Calculated properties

HSE06 with spin–orbit coupling gives holes in Lu2SrO4 in Cmcm a Seebeck coefficient at 900 K (doping 1e+18 per cm³) of 802 μV/K, a Seebeck coefficient at 900 K (doping 1e+19 per cm³) of 604 μV/K, a Seebeck coefficient at 900 K (doping 1e+20 per cm³) of 406 μV/K and a Seebeck coefficient at 900 K (doping 1e+21 per cm³) of 216 μV/K.

r²SCAN+rVV10 gives GaLa3N in Cmcm a calculated band gap of 0.0 eV.

r²SCAN with HSE06 band edges predicts that a vacancy on the O sublattice in Cd3O2S in Cc (4a site (0.41, 0.26, 0.64), most favorable growth conditions for the defect) (remark: further charges may be stable) has a formation energy with Fermi level at valence band top (charge +2) of -1.98 eV, a formation energy with Fermi level at valence band top (charge +1) of -0.89 eV and a formation energy with Fermi level at valence band top (charge 0) of 0.24 eV.

r²SCAN with HSE06 band edges gives V on Sb's site in AgGeSbO5 in C2/c (in the growth that favours it most) a formation energy with Fermi level at valence band top (charge 0) of 0.98 eV and a formation energy with Fermi level at valence band top (charge -1) of 2.78 eV.

r²SCAN+rVV10 predicts that Fm-3m SrF2(111) on Fm-3m Rh(111) (remark: an idealized interface; this method failed its lab check) has an inverse interface capacitance with relaxed ions of -1.9 m²/F and an added equivalent oxide thickness with relaxed ions of -0.6 Å.

r²SCAN with HSE06 band edges gives an O-on-N substitution in TiCa4N4 in P-1 (Wyckoff position 2i (0.12, 0.17, 0.57), at the chemical potential limit that most favours the defect) a formation energy with Fermi level in mid gap of -0.17 eV.

r²SCAN with spin–orbit coupling predicts that Cu2Pt8Co in C2/m has an orbital moments (spins along b, Co) of 0.025 μB, an orbital moments (spins along [0.19 0 1], Co) of 0.034 μB and an orbital moments (spins along [0.19 0 1], Cu) of -0.002 μB.

r²SCAN+rVV10 predicts that HgMgBr4 in R-3m has a field gradient Vzz (Hg) of -1.77 ×10²¹ V/m² and a field gradient's asymmetry (Hg) of 0.00.

r²SCAN predicts that the 193Ir Mössbauer spectrum of SnIn3Ir in C2/m has a quadrupole splitting (Ir) of -0.86 mm/s, a field gradient Vzz (Ir) of -5.59 ×10²¹ V/m² and a field gradient's asymmetry (Ir) of 0.03.

r²SCAN with spin–orbit coupling predicts that CuPd14Mn in P4/mmm has a magnetic anisotropy constant of -0.38 MJ/m³ and a magnetic anisotropy energy of -0.56 meV per magnetic atom.

r²SCAN with HSE06 band edges predicts that a native O interstitial in scheelite-type CaSeO4 has a transition level above valence band (+2/+1) of 1.24 eV.

r²SCAN gives InIrHfMg in P4mm a resistivity times mean free path along worst axis of 68.3 ×10⁻¹⁶ Ω m².

r²SCAN with HSE06 band edges gives a F-on-O substitution in β-NbON (assuming phase equilibrium with the bulk decomposition products) (remark: further charges may be stable) a formation energy with Fermi level at valence band top (charge +1) of -1.96 eV and a formation energy with Fermi level at valence band top (charge 0) of 0.79 eV.

r²SCAN predicts that SnGa4S7 in Pc has a hole polaron mass of 4.4 m_e.

r²SCAN with HSE06 band edges gives Si on Al's site in YAlO3 in Pnma (in the growth that favours it most) a formation energy with Fermi level in mid gap of 0.54 eV.

r²SCAN with HSE06 band edges gives a La-on-Ba substitution in ZnBa2O3 in C2/c (Wyckoff position 8f (0.24, 0.1, 0.93), at the chemical potential limit most favorable to the defect) a formation energy with Fermi level in mid gap of 0.02 eV.

r²SCAN predicts that K2Mg(H2P2O7)2·2H2O in P-1 (at 300 K) has a four phonon percent of heat carrying phonons scattering of 11 and a tunnelling percent of conductivity of 37.

r²SCAN gives La5In3Br in P63/mcm a quadrupole coupling size (Br) of 26.3 MHz and a highest NQR line (Br) of 13.2 MHz.

r²SCAN predicts that the GaN–amorphous Ba0.8Y0.2O1.1 interface (remark: a learned potential made the glass) has an insulator density of 5.090 g/cm³ and an insulator's optical permittivity of 3.600.

r²SCAN gives the 197Au Mössbauer spectrum of InAuAg2Sr in Imm2 a quadrupole splitting (Au) of -2.14 mm/s, a field gradient Vzz (Au) of -19.5 ×10²¹ V/m² and a field gradient's asymmetry (Au) of 0.45.

r²SCAN gives Pt4PdRh4 in I4/mmm a field gradient's asymmetry (Rh) of 0.16, a field gradient Vzz (Pd) of -0.35 ×10²¹ V/m², a quadrupole coupling size (Pd) of 5.52 MHz and a highest NQR line (Pd) of 1.66 MHz.

r²SCAN predicts that the 197Au Mössbauer spectrum of Au2Pd3Sc in Cmmm has a quadrupole splitting (Au) of -1.27 mm/s, a field gradient Vzz (Au) of -11.6 ×10²¹ V/m² and a field gradient's asymmetry (Au) of 0.40.

r²SCAN+rVV10 gives I4/mmm TiAl3(101) on I4/mmm In(110) (remark: the work of separation and contact potential missed their lab checks) a contact potential of 0.15 eV.

HSE06 with spin–orbit coupling predicts that holes in LiH3As2O7 in C2/m (remark: The holes are so heavy that they may hop rather than move in bands, which the calculation assumes) has a Seebeck coefficient at 900 K (doping 1e+18 per cm³) of 886 μV/K, a Seebeck coefficient at 900 K (doping 1e+19 per cm³) of 688 μV/K, a Seebeck coefficient at 900 K (doping 1e+20 per cm³) of 490 μV/K and a Seebeck coefficient at 900 K (doping 1e+21 per cm³) of 294 μV/K.

r²SCAN predicts that CdVCe2As2O2 in P-4m2 has a band centre from the Fermi level (filled shells, Ce 4f) of -0.76 eV.

r²SCAN with spin–orbit coupling gives Ni14CoV in Amm2 an orbital moments (spins along c, V) of -0.016 μB.

r²SCAN gives In5Ir2Ti4 in P2/m a field gradient Vzz (Ir) of 22.0 ×10²¹ V/m², a field gradient's asymmetry (Ir) of 0.78, a quadrupole coupling size (Ir) of 434 MHz and a highest NQR line (Ir) of 238 MHz.

r²SCAN with HSE06 band edges gives a native Hg interstitial in HgMgO2 in R-3m (assuming phase equilibrium with the bulk decomposition products) a formation energy with Fermi level at valence band top (charge +2) of 1.11 eV.

r²SCAN predicts that the Ga2AsSb–amorphous Al2O3 interface (remark: a learned potential made the glass; this method failed its lab check) has an insulator density of 3.015 g/cm³ and an insulator's optical permittivity of 2.713.

r²SCAN+rVV10 with HSE06 band edges predicts that single-layer Bi2Se3 in contact with HfTe2 (remark: this method failed a lab check: a barrier's change between two contacts, against spectra) has an electron barrier of -0.555 eV.

r²SCAN+rVV10 gives PdRhCa6 in C2/m a field gradient Vzz (Rh) of -0.91 ×10²¹ V/m², a field gradient's asymmetry (Rh) of 0.57, a field gradient Vzz (Pd) of -2.18 ×10²¹ V/m², a field gradient's asymmetry (Pd) of 0.08, a quadrupole coupling size (Pd) of 34.8 MHz and a highest NQR line (Pd) of 10.4 MHz.

r²SCAN+rVV10 shifted to the HSE06 gap predicts that CsKCuAs in P21/m has a direct absorption at 589 nm of 4.4 per μm.